Calculated properties

When the breaking of the Si-N bond by OH⁻(aq) in SiN_x modeled as the cluster Si(NH2)3-NH2 (with 2 extra explicit water molecules and 1 M etchant, via an associative route) is calculated with ωB97M-V/SMD//B3LYP-D4 (remark: this method missed its lab check), the electronic energy of the post-reactive complex measured from the reactants at infinite separation is -92.3 kJ/mol.